DFT results

At the the RPA on formation and cohesion (on r2SCAN's orbitals) level, SrB2O4 in Pbcn shows a RPA cohesive energy of 6.17 eV atom⁻¹ and a formation energy E_f at the RPA level of -2.95 eV atom⁻¹.
At the r2SCAN level, chalcopyrite CdSnAs2 shows a formation enthalpy of -0.20 eV atom⁻¹. Experimentally, it has a formation enthalpy of -60.7 kJ/mol.
At the r2SCAN level, NdFeAl4 in Pmma (remark: 4f moments left out) shows a largest local moment of 1.54 μB, a magnetization of 0.00 T, an abs(P(EF)) of 0.00 % and a ferromagnetic stabilization energy relative to the lowest competing magnetic order of -54 meV per magnetic atom.
At the r2SCAN level, PrCuGe2 in Cmcm (remark: 4f levels left out) shows a calculated bandgap energy of 0.00 eV.
At the r2SCAN level, a (001)-oriented surface of La6FeTl2 in C2/m (spin-unpolarized) shows a workfunction of 2.82 eV.
At the optB86b-vdW level, SrCu6As4 in P-6m2 shows a volume of 16.1 Å³ per atom.
According to r2SCAN+rVV10, Cu3Ga3Te4Se2 in C2 has a bulk elastic modulus of 62 GPa.
At the diffusion Monte Carlo on cohesion (with LDA's fixed nodes, against r2SCAN) level, CaIF in P4/nmm shows a change in cohesive energy on going from DFT to diffusion QMC of 0.03 eV atom⁻¹.